formula; symmetry; case; functional; remark; result; experiment
HfIr6Sn; #123; -; PBEsol; -; cell volume per atom 15.2 A^3/atom; -
RbLi2BrCl2; #71; ε_[010] = -1.6%, uniaxial; r2SCAN; -; computed smallest valence-to-conduction band gap at the same k-point 5.673 eV; -
beta-TaNO; -; -; HSE06; -; CBM effective mass 0.86 m_e; -
Hf3AlP; #63; -; r2SCAN; -; formation energy -0.71 eV/atom; -
Pt3CuGe6; R-3m; -; PET-OMat-S (machine-learned potential); -; "arithmetic mean of the Voigt and Reuss shear moduli 26.84 GPa; VRH Young's modulus 74.52 GPa; elastic tensor component C11 142.7 GPa; elastic tensor component C12 95.85 GPa; elastic tensor component C13 81.04 GPa; elastic tensor component C33 204.4 GPa"; -
Ti5Al11; #99; -; r2SCAN; -; cell volume per atom 15.7 A^3/atom; -
Ba2IrO6; #225; -; r2SCAN; -; cell volume per atom 15.2 A^3/atom; -
GaAlN2; C2/m; -; PET-OMAD-S+D3(BJ) (machine-learned potential); -; cell volume per atom 11.5 A^3/atom; -
ScSbS; P4/nmm; on the lattice of ScAsS; HSE12; -; computed bandgap energy 0.00 eV; -
Mg5Mn2Se3Te4; #160; -; PBEsol; -; largest atomic spin magnetic moment 4.253 μB; -
LaYTa2O8; #3; shear strain of +3.6% between the [010] and [001] directions; r2SCAN; -; "energy relative to the unstrained structure 3.443 meV per atom; shear stress 2.328 GPa"; -
Co2PtMn; #47; -; PBEsol; -; "N(E) within ~0.4 eV of EF 1.437 states/eV per atom; largest atomic spin magnetic moment 1.860 μB"; -
B1 YN; -; uniaxial strain ∥ [001]: +1.5%, transverse dimensions constant; LDA; doubtful: the gap is so narrow that the bands may be crossed or inverted; computed bandgap energy 0.08 eV; unstrained YN (Fm-3m): band gap 1.5 eV
K3BBi2; C2/c; -; PET-MAD-S 1.6 (machine-learned potential); -; cell volume per atom 38.8 A^3/atom; -
YRhC; #131; -; PBEsol; -; computed bandgap energy 0.00 eV; -
Co6ZnGe; #123; FM ordering; PBEsol; -; "N(E) within ~0.2 eV of EF 1.185 states/eV per atom; DOS spin polarization near EF -62.05 %; largest atomic spin magnetic moment 1.697 μB"; -
In5Al2P5As2; Imm2; -; SevenNet-0+D3(BJ) (machine-learned potential); -; cell volume per atom 24.6 A^3/atom; -
Nb2TaMo6; #12; ε_[100] = -3%, uniaxial; r2SCAN-L; -; N(E) within ~0.2 eV of EF 0.516 states/eV per atom; -
CdHg3Te4; R3m; -; PBE0; -; computed smallest valence-to-conduction band gap at the same k-point 0.567 eV; -
Sn2GeSe6; -; isolated sheet, +0.5% in-plane biaxial strain; PBEsol; -; electron affinity 5.48 eV; -
TiMo2Se6; P3m1; +3.6% shear strain between [1-100] and [11-20]; r2SCAN+D3(BJ); -; "mean nearest-neighbour (NN) spacing 2.524 Å; minimum distance from Se to its nearest neighbors 2.521 Å; first-shell Se bond distance (max.) 2.554 Å"; -
Ag2Li2TiS4; #8; -; r2SCAN; -; hole effective mass (harmonic mean over directions) 2.369 m_e; -
Al2S3; #8; -; MN12-L; -; CBM effective mass 0.51 m_e; -
HfTi3Ge4; #47; shear strain of +2.25% between the [100] and [010] directions; r2SCAN; -; "N(E) within ~0.2 eV of EF 0.432 states/eV per atom; energy relative to the unstrained structure 0.680 meV per atom; shear stress 0.629 GPa"; -